Computed values

a-GaZnO (Ga:Zn = 1:5), O atom (bonded to 4 Zn; 3.86 Å from the defect) at interstitial H (charge -1; as a hydroxyl; nearest metals Zn at 2.5 Å, Zn at 2.5 Å, Zn at 2.8 Å, Zn at 2.9 Å and Ga at 3.0 Å) by LAK on r2SCAN geometries (remark: such values missed their lab check; a learned potential made the glass; metals trap two of the electrons, and in HSE06 such forms are almost never as stable as charge +1; includes a lasting rearrangement of the glass) -> quadrupole coupling C_Q of ¹⁷O 2.96 MHz
the gas-phase ligand exchange HfH2Cl2 + SiH4 → HfH3Cl + SiH3Cl by CCSD(T)//ωB97X-D3(BJ) (remark: not checked against measurements; the saddle lies below the separated products; its basis overbinds saddles with such heavy atoms, so the barrier is probably too low) -> activation enthalpy at 298 K (from separated reactants, singlet path) 107.0 kJ/mol
pristine (1-102) facet of α-Al<sub>2</sub>O<sub>3</sub>, etch step *Al + *OH + HCl(g) → *Al-Cl + H2O(g) (HCl turning OH into H2O; once the site has reacted with 1 HCl), 1.22 nm² cell by rev-vdW-DF2//r2SCAN+rVV10 (remark: not checked against measurements; a higher saddle may lie on the way; the saddle covers only a later part of the step; the saddle covers only part of the step) -> reverse barrier (from the adsorbed products) 0.47 eV
CH<sub>2</sub>C(CH)CH<sub>2</sub>* → CH<sub>2</sub>C(CH)CH* + H* on Al/Ru-terminated RuAl(110) by harmonic transition-state theory on r2SCAN+rVV10//rev-vdW-DF2 (remark: the same calculation in rev-vdW-DF2 missed its lab check on barriers; the slab's lower magnetic state isn't used) -> log10 of the forward rate constant in s⁻¹ (200 °C) 8.3, log10 of the forward rate constant in s⁻¹ (300 °C) 9.1, log10 of the forward rate constant in s⁻¹ (400 °C) 9.7, log10 of the backward rate constant in s⁻¹ (300 °C, per site at unit coverages) 7.7
clean monoclinic HfO<sub>2</sub>(001) slab, C atom (in C5H7O2; bonded to 3 H and C; one of 2 alike) of reacted acetylacetone (enol) (split into C5H7O2 (on Hf) and H (on O)), coverage 0.95 per nm² by r2SCAN ΔSCF on r2SCAN+rVV10 geometries (remark: not checked against measurements; the surface is metastable, as it has a lower form; other products may be lower) -> core-level C 1s binding-energy shift (relative to C bonded to 3 H and C in gaseous Hacac, a mean over 2 such atoms) -0.09 eV, initial-state part of the C 1s shift (relative to C bonded to 3 H and C in gaseous Hacac, a mean over 2 such atoms) 1.07 eV, final-state (screening) part of the C 1s shift (relative to C bonded to 3 H and C in gaseous Hacac, a mean over 2 such atoms) -1.16 eV
near-interfacial oxygen vacancy in the GeO<sub>2</sub>/Ge(001) system, 5.1 Å into the amorphous GeO2 from interface 2, total charge 0, reaction: Ge-Ge + HF → Ge-F + H-Ge by r2SCAN meta-GGA (remark: one path at one site in one model; may include a change elsewhere in the stack; only H's modes are counted, with one too many at the saddle; not checked against measurements) -> zero-point correction to the forward barrier (with hydrogen) -0.060 eV, zero-point correction to the forward barrier (with deuterium) -0.043 eV, zero-point correction to the reverse barrier (with hydrogen) -0.002 eV, zero-point correction to the reverse barrier (with deuterium) -0.001 eV, zero-point correction to the reaction energy (with hydrogen) -0.058 eV, zero-point correction to the reaction energy (with deuterium) -0.041 eV
hexagonal La<sub>2</sub>O<sub>3</sub> (P-3m1), La-site Co, net spin 5 μB at charge +3 and 6 μB at charge +2 by HSE06 hybrid DFT (remark: the same atoms are lower as another defect; may be a broken-symmetry spin state; the spin is unsure; from an extrapolated curve; such values missed their lab check) -> relaxation energy (charge +3, from the geometry of charge +2) 1.00 eV, Huang Rhys factor (charge +3, from the geometry of charge +2) 44
CO adsorbed on a bare TaC(100) slab, coverage 0.78 per nm², intact by r2SCAN+rVV10 -> net Bader charge on the adsorbate -0.28 e, work function change on adsorption 0.15 eV
(010)-oriented NiSi (Pnma axes, b shortest) with 28.3 oxygen atoms per square nanometer adsorbed on its previously bare surface, 1.13 nm² cell by rev-vdW-DF2//r2SCAN+rVV10 (remark: a rebuilt layer, which a real surface needn't reach; r2SCAN+rVV10's magnetism here may be an artefact; the starting surface has a lower form) -> work function 4.80 eV, change in work function from the unmodified surface -0.07 eV
amorphous Ga-Zn oxide (Ga:Zn = 1:2), O atom (neighbours Ga at 1.85 Å (which has 4 O), Ga at 1.92 Å (4 O), Zn at 1.96 Å (4 O); 2.76 Å from the defect) at an O vacancy (charge 0; the missing O was bonded to 2 Ga and 1 Zn; nearest metals Zn at 1.5 Å, Ga at 1.9 Å, Ga at 2.4 Å, Zn at 3.2 Å and Zn at 3.4 Å) by LAK on r2SCAN geometries (remark: such values missed their lab check; a learned potential made the glass; the sign means little, as η is near 1) -> quadrupole coupling C_Q of ¹⁷O -5.21 MHz, field-gradient asymmetry η 0.98
the reaction Co(CH3NC(CH3)NCH2)(Me-amd)* → Co(Me-amd)* + CH3NC(CH3)NCH2* on Co/Si-terminated CoSi2(110), Me-amd: N,N'-dimethylacetamidinate by harmonic transition-state theory on r2SCAN+rVV10//rev-vdW-DF2 (remark: the same calculation in rev-vdW-DF2 missed its lab check on barriers) -> log10 of the forward rate constant in s⁻¹ (200 °C) 10.5, log10 of the forward rate constant in s⁻¹ (300 °C) 11.3, log10 of the forward rate constant in s⁻¹ (400 °C) 11.8, log10 of the backward rate constant in s⁻¹ (300 °C, per site at unit coverages) -10.1
inward migration of N at the mixed Mo/Si-terminated (110) surface of tetragonal MoSi<sub>2</sub>, the most weakly bound atom of an adsorbed layer of 9.3 N atoms/nm² (5 per cell), with the others left on the surface, from its most stable site on the surface to that up to 2.15 Å deep by BEEF-vdW on rescaled rev-vdW-DF2 geometries (remark: not checked against measurements; the layer reconstructs the surface, and other reconstructions may be lower; metastable, as a structure with another adatom moved lies lower; a whole plane shifted sideways, so it may depend on the slab's size) -> overall barrier (without zero-point energy) 1.14 eV
α-cristobalite SiO2(101) with 4.9 single silanols per nm², band of the Ru-N stretch of NH bonded to N and Ru (one mode per cell) at the reacting site after the step O-Ru(EtCp)* + N2H4 → O-Ru(NHNH2)* + EtCpH (earlier: Ru(EtCp)(dmpd) binds at O-H and loses dmpd as Hdmpd; dmpd = 2,4-dimethylpentadienyl), 1.6 nm² cell by DFT (PBEsol) (remark: the product may have lower forms) -> mean length of the stretching bonds 1.993 Å
tetragonal Al<sub>3</sub>Ru<sub>2</sub> (I4/mmm), Mo diffusion via vacancies, on Al's site, paired with a vacancy of Al by RPBE on r2SCAN geometries (remark: not checked against measurements) -> solute-vacancy binding energy (positive if they attract) 0.20 eV
amorphous In-Ga-Zn oxide (In:Ga:Zn = 1:2:1), O atom (neighbours Ga at 1.80 Å (which has 4 O), Ga at 1.97 Å (5 O), Zn at 2.03 Å (4 O), Zn at 2.49 Å (5 O); 2.17 Å from the defect) at an O vacancy (charge +2; the missing O was bonded to 2 Ga and 2 Zn; nearest metals Ga at 2.1 Å, Zn at 2.2 Å, Zn at 2.5 Å, Ga at 2.6 Å and Ga at 3.4 Å) by r2SCAN meta-GGA (remark: not checked against measurements; a learned potential made the glass; without the cell's charged background, about 0.2 eV higher per unit of positive charge; with the core hole its sign may differ) -> initial-state O 1s binding-energy shift (relative to its element's mean in the defect-free film) 0.54 eV, initial-state O 1s binding-energy shift (relative to the same atom without the defect) 0.87 eV
gaseous C5F10O, name: perfluoro(3-methyl-2-butanone) by binary-encounter-Bethe (BEB) theory on G0W0 levels//ωB97X-D3(BJ) (remark: not checked against measurements) -> total electron-impact ionization cross section at 200 eV 18.2 Å², total electron-impact ionization cross section at 500 eV 12.2 Å², total electron-impact ionization cross section at 1000 eV 7.79 Å²